First-principles data

crystal & system & method & remark & ²⁷Al Fermi contact coupling A_iso [MHz] & b(²⁷Al) = (A_∥ − A_iso)/2 [MHz] \\
\hline
aluminum nitride & As_{Al} center, charge -3, spin 1/2, about C1 symmetry, nucleus: Al with 4 N at 1.84 to 1.92 Å, 2.73 Å from the atom with the most spin & PBEsol on HSE06 geometries & this charge is never the stable one; the isotropic part lacks core polarization & -2.78 & 1.27 \\
alpha-alumina & C_{O} center, charge +1, spin 1/2, about C1 symmetry, nucleus: Al with 5 O at 1.87 to 2.02 Å and 1 C at 1.94 Å, 1.94 Å from the atom with the most spin & HSE06 & this charge is never the stable one; the isotropic part lacks core polarization & -35.6 & 0.48 \\